DFT (PBE) gives the (11-20) face of LaAl2Ge2 [P-3m1, trigonal] (6.5 Å film) a surface formation energy of 0.82 J m-2.
r2SCAN meta-GGA gives LaRuSi3 [I4mm] a density of electronic states g(E) within roughly 0.2 eV on either side of the Fermi level of 0.356 states/eV per atom.
MEAM (force field) predicts that the (11-20) face of hcp iridium [P6_3/mmc, hexagonal] (8.3 Å film) has a surface formation energy of 2.97 J m-2.
r2SCAN meta-GGA predicts that Pb5S3Se2 [C2/m, monoclinic] has an a of 7.416 angstrom, a unit cell dimension b of 4.282 angstrom and a cell length c of 17.66 angstrom.
RPBE predicts that the neutral point defect V_In (6-fold site) in CuIn5O8 [F-43m, cubic] (28-atom cell, from the pure elements) has a defect formation energy of 5.07 eV.
r²SCAN+rVV10 gives the (010) face of MgZnO2 [Pmc2_1, orthorhombic] (11.2 Å film) a surface formation energy of 1.57 J m-2.
DFT (PBEsol) predicts that the neutral point defect V_Y (3-fold site) in Y2Sc2Si3 [P-6m2, hexagonal] (28-atom cell, from the pure elements) has a defect formation energy of 3.64 eV.
HSE06@PBE gives the (11-20) surface of wurtzite AlSb [P63mc] (8.7 Å film) an ionization potential (IP) of 5.37 eV. When AlSb (F-43m) is measured, the ionisation energy is 5.2 eV.
PET-OMAD-S (machine-learned potential) gives In2AlP3 [Cc, monoclinic] a V/N of 23.6 Å3/atom.
DFT (PBE) predicts that the neutral point defect V_W in WPt [P4/mmm, tetragonal] (32-atom cell) has a density of electronic states g(E) within roughly 0.4 eV on either side of the Fermi level of 0.760 states/eV per atom.
DFT (PBEsol) predicts that FeNi2 [P2/m] has a V/N of 10.7 Å3/atom.
DFT (PBE) gives the (11-20) face of AlWCN [P3m1, trigonal] (4.7 Å film) a work function Φ of 4.01 eV.